Formula, Symmetry, Method, Result
Ca3ZrZn4, No. 123, r²SCAN, average net Bader charge per Ca atom 1.28 e; average net Bader charge per Zr atom 1.15 e; average net Bader charge per Zn atom -1.25 e
La3Ni7Al2, No. 166, r²SCAN, average net Bader charge per La atom 1.22 e; average net Bader charge per Ni atom -0.93 e; average net Bader charge per Al atom 1.42 e
MgPt2O6, No. 162, r²SCAN, average net Bader charge per Mg atom 1.78 e; average net Bader charge per Pt atom 1.81 e; average net Bader charge per O atom -0.90 e
SrCaTi2O6, Cmcm, r²SCAN, average net Bader charge per Sr atom 1.61 e; average net Bader charge per Ca atom 1.62 e; average net Bader charge per Ti atom 2.34 e; average net Bader charge per O atom -1.32 e